{"formula": "Au1 In1 Y2", "sg": "#225", "xc": "r2SCAN", "ΔEf [eV atom⁻¹]": -0.73}
{"formula": "LaBe3N3", "sg": "Pm-3n", "xc": "r2SCAN", "ΔEf [eV atom⁻¹]": -1.18}
{"formula": "Hf1 N3 Sc2", "sg": "#139", "xc": "LAK", "ΔEf [eV atom⁻¹]": -2.01}
{"formula": "Al2 Te4 V1", "sg": "#164", "xc": "r²SCAN+rVV10", "ΔEf [eV atom⁻¹]": -0.56}
{"formula": "Bi2 Cu1 La1", "sg": "#129", "xc": "r²SCAN+rVV10", "ΔEf [eV atom⁻¹]": -0.65}
{"formula": "Ag3 Ca5", "sg": "#140", "xc": "r²SCAN+rVV10", "ΔEf [eV atom⁻¹]": -0.23}
{"formula": "Be3 Li1 Na1 O4", "sg": "#88", "xc": "r2SCAN", "ΔEf [eV atom⁻¹]": -2.58}
{"formula": "ScNiGa5", "sg": "P4/mmm", "xc": "r2SCAN", "ΔEf [eV atom⁻¹]": -0.47}
{"formula": "Cr1 Mg2 N4 S1 Zn2", "sg": "#5", "xc": "r2SCAN", "ΔEf [eV atom⁻¹]": -0.65}
{"formula": "Al31 As31 Po1 Zn1", "sg": "#160", "xc": "PBEsol", "ΔEf [eV atom⁻¹]": -0.41}
{"formula": "SrY2Ge4O12", "sg": "P4/nbm", "xc": "r2SCAN", "ΔEf [eV atom⁻¹]": -2.56}
{"formula": "ordered Hg0.125Zn0.875S", "sg": "#156", "xc": "r²SCAN+rVV10", "ΔEf [eV atom⁻¹]": -0.86}
{"formula": "Cl1 H1 O1 Zn1", "sg": "#186", "xc": "r²SCAN+rVV10", "ΔEf [eV atom⁻¹]": -1.36}
{"formula": "LaRuInH2", "sg": "P63/mmc", "xc": "r2SCAN", "ΔEf [eV atom⁻¹]": -0.48}
{"formula": "ordered Hf0.5Ti0.5Fe", "sg": "#225", "xc": "r2SCAN", "ΔEf [eV atom⁻¹]": -0.14}
{"formula": "Ru2TaSb", "sg": "I4/mmm", "xc": "PBEsol", "ΔEf [eV atom⁻¹]": -0.18}
{"formula": "BiPO4 (bismuth phosphate)", "sg": "#141", "xc": "r2SCAN", "ΔEf [eV atom⁻¹]": -2.06, "lab value": "BiPO4 (monoclinic, P21/c): formation enthalpy = -1173 kJ/mol"}
{"formula": "Zr5HgC4", "sg": "R-3m", "case": "no spin", "xc": "r2SCAN", "ΔEf [eV atom⁻¹]": -0.87}
{"formula": "Al3SbTe6", "sg": "P-31c", "xc": "r²SCAN+rVV10", "ΔEf [eV atom⁻¹]": -0.39}
{"formula": "Ac2 Al1 P3", "sg": "#62", "xc": "r2SCAN", "ΔEf [eV atom⁻¹]": -1.41}
{"formula": "Fe24 Si1 Ta27", "sg": "#166", "xc": "r2SCAN", "ΔEf [eV atom⁻¹]": -0.12}
{"formula": "I1 O6 Rb3 Sr1", "sg": "#146", "xc": "r2SCAN", "ΔEf [eV atom⁻¹]": -1.58}
{"formula": "Ba4RuZn", "sg": "R-3m", "xc": "r2SCAN", "ΔEf [eV atom⁻¹]": 0.14}
{"formula": "Na3BiTe3", "sg": "P213", "xc": "r²SCAN+rVV10", "ΔEf [eV atom⁻¹]": -0.80}
{"formula": "WSeCl4", "sg": "I4", "xc": "r²SCAN+rVV10", "ΔEf [eV atom⁻¹]": -0.94}
{"formula": "YNbO4", "sg": "I41/amd", "xc": "r2SCAN", "ΔEf [eV atom⁻¹]": -3.34}
{"formula": "Hf2 Ir3 Li3 Si3 Zr1", "sg": "#156", "xc": "r2SCAN", "ΔEf [eV atom⁻¹]": -0.88}
{"formula": "Mg27 Sb28 Sr14", "sg": "#143", "xc": "r2SCAN", "ΔEf [eV atom⁻¹]": -0.91}
{"formula": "Ag1 Cu2 Nb1 Se4", "sg": "#111", "xc": "r2SCAN", "ΔEf [eV atom⁻¹]": -0.58}
{"formula": "Cu15 Se8", "sg": "#4", "xc": "r2SCAN", "ΔEf [eV atom⁻¹]": -0.10}
{"formula": "Pt3 W1", "sg": "#12", "xc": "r2SCAN", "ΔEf [eV atom⁻¹]": -0.28}
{"formula": "Ca3 Mo1 O20 Re4", "sg": "#9", "xc": "r2SCAN", "ΔEf [eV atom⁻¹]": -2.26}